Simulation summary

Compound & Space group & System & Theory & Density of states within about 0.2 eV of the Fermi level [states/eV per atom] \\
\hline
C1 Ge4 Si3 Sn2 & R3m & under an applied pressure of 4 GPa & rev-vdW-DF2 & 0.151 \\